Computed values

| Formula | Symmetry | Case | Theory | Remark | Result | experiment |
|---|---|---|---|---|---|---|
| KTlCO3 (0001) surface | P-3m1, trigonal | - | band alignment in G0W0 (on r2SCAN's bands) | - | G₀W₀ ionisation potential (IP) 6.48 eV; electron affinity χ of the lowest-energy surface from G_0W_0 2.34 eV | - |
| BeSnAsP (010) surface | Cc, monoclinic | - | band alignment in G0W0 (on r2SCAN's bands) | - | G₀W₀ ionisation potential (IP) 5.81 eV; electron affinity χ of the lowest-energy surface from G_0W_0 4.23 eV | - |
| wurtzite gallium phosphide (10-10) surface | P63mc, hexagonal | - | band alignment in G0W0 (on r2SCAN's bands) | - | G₀W₀ ionisation potential (IP) 6.05 eV; electron affinity χ of the lowest-energy surface from G_0W_0 3.68 eV | GaP (F-43m): ionisation energy 5.86 eV; GaP (cubic, F-43m): electron affinity 4 eV |
| lutetium oxyiodide (LuOI) | P4/nmm, tetragonal | (100) face, atoms: as cut | band alignment in G0W0 (on r2SCAN's bands) | - | G₀W₀ ionisation potential (IP) 6.29 eV; electron affinity from one-shot GW 1.17 eV | - |
| HgGa2Se2 | R-3m | (0001) surface | band alignment in G0W0 (on r2SCAN's bands) | - | G₀W₀ ionisation potential (IP) 6.33 eV; electron affinity from one-shot GW 4.23 eV; hole barrier height Φ_h from GaAs (G0W0, most stable facet) 0.59 eV; limiting band-offset barrier for carriers from GaAs (G₀W₀) -0.07 eV; G0W0 conduction band offset relative to GaAs for the most stable surface -0.07 eV | - |
| MgGa2SnN4 | I-42m | (110) surface | band alignment in G0W0 (on r2SCAN's bands) | from the mean of two faces 1.2 eV apart | G₀W₀ ionisation potential (IP) 6.73 eV; electron affinity from one-shot GW 4.07 eV; G0W0 driving force for photocatalytic hydrogen evolution at pH 7 -0.04 eV; hole driving force for water oxidation (G0W0, pH 7) 1.47 eV; lower of the G0W0 driving forces for HER and OER on the most stable facet at pH 7 -0.04 eV | - |
| AsSe2 (001) surface | C2/m, monoclinic | - | band alignment in G0W0 (on r2SCAN's bands) | - | G₀W₀ ionisation potential (IP) 5.35 eV; electron affinity χ of the lowest-energy surface from G_0W_0 4.49 eV | - |
| NaTlO2 (10-14) surface | R-3m, rhombohedral | - | band alignment in G0W0 (on r2SCAN's bands) | - | G₀W₀ ionisation potential (IP) 6.17 eV; electron affinity from one-shot GW 4.26 eV; hole barrier height Φ_h from GaAs (G0W0, most stable facet) 0.44 eV; limiting band-offset barrier for carriers from GaAs (G₀W₀) -0.10 eV; G0W0 conduction band offset relative to GaAs for the most stable surface -0.10 eV | - |
| Pr3Si6N11 | P4bm | (110) surface | band alignment in G0W0 (on r2SCAN's bands) | 4f levels left out | G₀W₀ ionisation potential (IP) 4.57 eV; electron affinity from one-shot GW -0.13 eV | - |
| Be2Si2As3P (11-1) surface | C2, monoclinic | - | band alignment in G0W0 (on r2SCAN's bands) | - | G₀W₀ ionisation potential (IP) 6.16 eV; electron affinity χ of the lowest-energy surface from G_0W_0 4.29 eV | - |
| indium gallium zinc oxide (ZnInGaO4) | P21/m, monoclinic | (010) face | band alignment in G0W0 (on r2SCAN's bands) | - | G₀W₀ ionisation potential (IP) 7.17 eV; electron affinity from one-shot GW 3.90 eV | - |
| magnesium indium oxide (MgIn2O4) | P4122, tetragonal | (001) face, against: water | band alignment in G0W0 (on r2SCAN's bands) | about 0.4 eV more on a face of like energy | G₀W₀ ionisation potential (IP) 7.68 eV; electron affinity from one-shot GW 4.04 eV; hole driving force for water oxidation (G0W0, pH 7) 2.43 eV | - |
| Zn4TeSe3 (110) surface | I-42m, tetragonal | against: ZnTe | band alignment in G0W0 (on r2SCAN's bands) | - | G₀W₀ ionisation potential (IP) 6.64 eV; electron affinity from one-shot GW 4.11 eV; G0W0 conduction band offset relative to ZnTe -0.56 eV; E_v(ZnTe) − E_v at the G0W0 level 0.46 eV; limiting band-offset barrier for carriers from ZnTe (G₀W₀) -0.56 eV | - |
| MgGa2GeN4 (010) surface | Pmn21, orthorhombic | - | G₀W₀@r2SCAN, with the vacuum from r2SCAN | - | G₀W₀ ionisation potential (IP) 7.25 eV; electron affinity from one-shot GW 3.26 eV | - |
| CdInPS (100) surface | Pmn21, orthorhombic | - | band alignment in G0W0 (on r2SCAN's bands) | - | G₀W₀ ionisation potential (IP) 6.36 eV; electron affinity from one-shot GW 4.72 eV | - |
| pyrochlore calcium pyrotantalate (211) surface | - | - | band alignment in G0W0 (on r2SCAN's bands) | a learned potential puts a cut that couldn't be used 0.17 J/m² lower | G₀W₀ ionisation potential (IP) 6.46 eV; electron affinity χ of the lowest-energy surface from G_0W_0 1.84 eV | - |
| Bi3W2SbO12 (110) surface | P1, triclinic | - | band alignment in G0W0 (on r2SCAN's bands) | a learned potential puts a cut that couldn't be used 0.09 J/m² lower | G₀W₀ ionisation potential (IP) 7.04 eV; electron affinity from one-shot GW 3.90 eV; hole barrier height Φ_h from GaAs (G0W0, most stable facet) 1.31 eV; limiting band-offset barrier for carriers from GaAs (G₀W₀) 0.27 eV; G0W0 conduction band offset relative to GaAs for the most stable surface 0.27 eV | - |
| MgCdSi2P4 (110) surface | I-4, tetragonal | against: GaP | band alignment in G0W0 (on r2SCAN's bands) | - | G₀W₀ ionisation potential (IP) 6.39 eV; electron affinity from one-shot GW 4.05 eV; G0W0 conduction band offset relative to GaP -0.30 eV; E_v(GaP) − E_v at the G0W0 level 0.23 eV; limiting band-offset barrier for carriers from GaP (G₀W₀) -0.30 eV | - |
| AsS2 (001) surface | C2/m, monoclinic | - | band alignment in G0W0 (on r2SCAN's bands) | - | G₀W₀ ionisation potential (IP) 5.77 eV; electron affinity χ of the lowest-energy surface from G_0W_0 4.20 eV | - |
| LiGe3AsTe5 (21-310) surface | R3m, rhombohedral | - | band alignment in G0W0 (on r2SCAN's bands) | - | G₀W₀ ionisation potential (IP) 5.17 eV; electron affinity χ of the lowest-energy surface from G_0W_0 4.31 eV | - |
| Ga2MoO6 (110) surface | P42/mnm, tetragonal | - | band alignment in G0W0 (on r2SCAN's bands) | - | G₀W₀ ionisation potential (IP) 8.59 eV; electron affinity χ of the lowest-energy surface from G_0W_0 6.56 eV | - |
| CdSiP2 | I-42d | (110) surface | band alignment in G0W0 (on r2SCAN's bands) | - | G₀W₀ ionisation potential (IP) 6.20 eV; electron affinity χ of the lowest-energy surface from G_0W_0 4.11 eV | - |
| ZnIn2SnP4 (102) surface | I-42m, tetragonal | - | band alignment in G0W0 (on r2SCAN's bands) | - | G₀W₀ ionisation potential (IP) 5.94 eV; electron affinity from one-shot GW 4.41 eV | - |
| strontium magnesium tungstate (Sr2MgWO6) | P21/c, monoclinic | (010) face | band alignment in G0W0 (on r2SCAN's bands) | about 1.0 eV less on a face of like energy | G₀W₀ ionisation potential (IP) 7.75 eV; electron affinity χ of the lowest-energy surface from G_0W_0 2.64 eV | - |